Calculations on carbon dioxide (P42/mnm) (at a pressure of 4 GPa) with r2SCAN+D3(BJ) (remark: doubtful) yield a hole effective mass m_h* harmonically averaged over directions of 2.047 mₑ.

With r2SCAN meta-GGA, we obtain for ordered Cd0.375Zn0.625S0.5Se0.5 (P3m1) (at a pressure of 6 GPa) a hole effective mass m_h* harmonically averaged over directions of 0.442 mₑ.